| Crystal | Symmetry | System | Method | Remark | Result | expt. |
|---|---|---|---|---|---|---|
| K3NaAg8 | P3m1 | - | PET-OMat-S (machine-learned potential) | - | G_H 14.55 GPa; E_Hill 37.77 GPa; single-crystal elastic constant C11 53.99 GPa; single-crystal elastic constant C12 24.98 GPa; single-crystal elastic constant C13 19.21 GPa; single-crystal elastic constant C33 47.67 GPa | - |
| B2NP | Cm | - | GLLB-SC | - | m_e* 0.52 mₑ | - |
| NiPtAl5 | R3m | - | r²SCAN | doubtful: it includes the strain energy of another functional's geometry | ΔE_f -0.35 eV atom⁻¹ | - |
| Fe3Ni2 | C2/m | - | r²SCAN | - | cell volume per atom 11.3 Å³ per atom | - |
| nitratine (NaNO3) | R-3c | -3% biaxial strain in the (0001) plane, other dimensions held | PBE+D3 | - | lowest q = 0 optical phonon frequency ν_opt (minus sign if imaginary) 38.00 cm-1 | - |
| AlTaSe2Te2 | - | isolated sheet, -3% uniaxial strain along a shortest lattice vector | PBEsol | - | E_vac − E_F 4.72 eV | - |
| GeVCSn | P-4m2 | - | LDA | - | cell volume per atom 17.2 Å³ per atom | - |
| TaN | P63/mmc | - | r²SCAN | - | density of states within about 0.2 eV of the Fermi energy 0.246 states/eV per atom; average electron speed at the Fermi level 4.992 10⁵ m/s; G_H 211.7 GPa; E_Hill 528.1 GPa; energy relative to the P-62m phase 295.1 meV/atom; ν (Hill average) 0.248 | TaN (hexagonal): Young's modulus = 590 GPa |